{"compound": "reaction Ru(tmm)(CO)3* → Ru(tmm)(CO)2* + CO* on Al-terminated RuAl(100) precovered with 1.9 tmm per nm²", "system": "1.61 nm² cell, tmm: trimethylenemethane", "method": "rev-vdW-DF2", "remark": "this method missed its lab check on clean surfaces' barriers", "activation energy from the adsorbed reactant [eV]": 0.28, "apparent activation barrier, referenced to the gas-phase reactant [eV]": -1.30}
{"compound": "reaction Al(acac)Cl2* → Al(acac)Cl* + Cl* on Al-terminated NiAl(100)", "system": "acac: acetylacetonate", "method": "RPBE//rev-vdW-DF2", "remark": "an adsorbate has partly split", "activation energy from the adsorbed reactant [eV]": 0.06}
{"compound": "the reaction Ru(cymene)(chd)* → Ru(cyclo[CH2CHCHCHCHCH])(cymene)* + H* on Ru(0001) precovered with 5.7 CO per nm²", "system": "1.59 nm² cell, chd: 1,3-cyclohexadiene, cymene: p-cymene", "method": "RPBE//rev-vdW-DF2", "remark": "the reactant is unbound in this method, so this means little", "activation energy from the adsorbed reactant [eV]": 0.33}
{"compound": "the reaction SiHF* → SiH* + F* on Si-terminated ZrSi2(021) (axes c < a < b)", "method": "r2SCAN+rVV10//rev-vdW-DF2", "remark": "the same calculation in rev-vdW-DF2 missed its lab check; the barrier may be too low, as DFT didn't follow the whole path", "activation energy from the adsorbed reactant [eV]": 0.66}
{"compound": "MoCl2_ads → MoCl_ads + Cl_ads on silicon-terminated Mo5Si3(110)", "method": "optB88-vdW//rev-vdW-DF2", "remark": "the same calculation in rev-vdW-DF2 missed its lab check; the barrier may be too low, as DFT didn't follow the whole path", "activation energy from the adsorbed reactant [eV]": 1.19}
{"compound": "the reaction Co(CO)3(NO)* → Co(CO)2(NO)* + CO* on Co/Si-terminated CoSi(100) precovered with 6.8 Cl per nm²", "system": "1.17 nm² cell", "method": "optB88-vdW//rev-vdW-DF2", "remark": "the same calculation in rev-vdW-DF2 missed its lab check on clean surfaces' barriers; the surface itself rearranges; a bond is so stretched that an adsorbate may be little more than its pieces; the layer rearranges into a higher form than its reference, and a lower one may exist", "activation energy from the adsorbed reactant [eV]": 1.17}
{"compound": "the reaction MoF6* → MoF5* + F* on Si-terminated tetragonal MoSi2(112) precovered with 7.3 F per nm²", "system": "1.24 nm² cell", "method": "RPBE//rev-vdW-DF2", "remark": "the surface itself rearranges; the layer rearranges into a higher form than its reference, and a lower one may exist; may include a further rebuilding of the surface; the saddle is mainly another motion than the bond's breaking", "activation energy from the adsorbed reactant [eV]": 0.66}
{"compound": "AlH2I* → AlHI* + H* step on the (001) face of Al/Cu-terminated η2-CuAl, indexed with b < c < a", "method": "rev-vdW-DF2", "remark": "this method missed its lab check; a lower path, on which other bonds change too, may exist; the barrier may be too low, as DFT didn't follow the whole path", "activation energy from the adsorbed reactant [eV]": 0.75, "apparent activation barrier, referenced to the gas-phase reactant [eV]": -1.46}
{"compound": "the reaction MoCp(CO)2* → Mo(CO)2* + (Cp)* on Mo(110) precovered with 11.4 O per nm²", "system": "1.75 nm² cell", "method": "r2SCAN+rVV10//rev-vdW-DF2", "remark": "the same calculation in rev-vdW-DF2 missed its lab check on clean surfaces' barriers; the layer has a lower arrangement that the search missed; the barrier may be far too high, as the path may not begin at the reactant's lowest pose; the surface itself rearranges; the layer rearranges into a higher form than its reference, and a lower one may exist; the saddle is mainly another motion than the bond's breaking", "activation energy from the adsorbed reactant [eV]": 3.40}
{"compound": "surface reaction SiH3Cl_ad → SiH2Cl_ad + H_ad on Si-terminated Mo3Si(110) in the presence of 8.9 coadsorbed Cl per nm²", "system": "1.35 nm² cell", "method": "optB88-vdW//rev-vdW-DF2", "remark": "the same calculation in rev-vdW-DF2 missed its lab check on clean surfaces' barriers; the saddle has no imaginary mode on a rigid slab; the layer rearranges into a higher form than its reference, and a lower one may exist; DFT didn't follow the whole path", "activation energy from the adsorbed reactant [eV]": 1.21, "activation energy of the reverse reaction from the separately adsorbed products [eV]": 0.33, "apparent activation barrier, referenced to the gas-phase reactant [eV]": 0.92}
{"compound": "the reaction CH3CH(CH3)O* → CH3C(CH3)O* + H* on Co(0001)", "method": "r2SCAN+rVV10//rev-vdW-DF2", "remark": "the same calculation in rev-vdW-DF2 missed its lab check", "activation energy from the adsorbed reactant [eV]": 0.99}
{"compound": "reaction Rh(C2H4)2(acac)* → Rh(C2H4)2* + acac* on Rh(211) precovered with 5.6 Al per nm²", "system": "1.78 nm² cell, acac: acetylacetonate", "method": "RPBE//rev-vdW-DF2", "remark": "it may split as it lands", "activation energy from the adsorbed reactant [eV]": 0.40}
{"compound": "reaction Ni(Me-amd)* → Ni* + Me-amd* on Si-terminated NiSi2(111) precovered with 15.6 Ni per nm²", "system": "1.15 nm² cell, Me-amd: N,N'-dimethylacetamidinate", "method": "r2SCAN+rVV10//rev-vdW-DF2", "remark": "the same calculation in rev-vdW-DF2 missed its lab check on clean surfaces' barriers; the saddle has no imaginary mode on a rigid slab", "activation energy from the adsorbed reactant [eV]": 0.62, "activation energy of the reverse reaction from the separately adsorbed products [eV]": 0.28}
{"compound": "the reaction CHCNH2* → CHCNH* + H* on Co/Si-terminated CoSi2(110)", "method": "r2SCAN+rVV10//rev-vdW-DF2", "remark": "the same calculation in rev-vdW-DF2 missed its lab check", "activation energy from the adsorbed reactant [eV]": 1.52, "apparent activation barrier, referenced to the gas-phase reactant [eV]": -1.77}
{"compound": "reaction Cu(hfac)(cod)* → Cu(cyclo[CH2CH2CHCHCH2CHCHCH])(hfac)* + H* on Al-terminated θ-CuAl2(001) precovered with 21.9 Cu per nm²", "system": "1.83 nm² cell, cod: 1,5-cyclooctadiene, hfac: hexafluoroacetylacetonate", "method": "r2SCAN+rVV10//rev-vdW-DF2", "remark": "the same calculation in rev-vdW-DF2 missed its lab check on clean surfaces' barriers; the surface itself rearranges; the layer rearranges into a lower form than its reference; an adsorbed state may be short-lived; it may split as it lands; the barrier may be far too high, as the path may not begin at the reactant's lowest pose; counts from the reactant's rearranged layer; the top may be too high, as its layer is in a higher form than the reactant's; the layer is metastable", "activation energy from the adsorbed reactant [eV]": 0.81}
{"compound": "reaction Ir(MeCp)(cod)* → Ir(MeCp)* + cod* on Ir(111) precovered with 5.6 NH per nm²", "system": "1.61 nm² cell, cod: 1,5-cyclooctadiene", "method": "optB88-vdW//rev-vdW-DF2", "remark": "the same calculation in rev-vdW-DF2 missed its lab check on clean surfaces' barriers; the layer has a lower arrangement that the search missed; the search may have missed a lower arrangement of the layer; the path may rise further; only an estimate, as no saddle converged", "activation energy from the adsorbed reactant [eV]": 2.21, "apparent activation barrier, referenced to the gas-phase reactant [eV]": 0.90}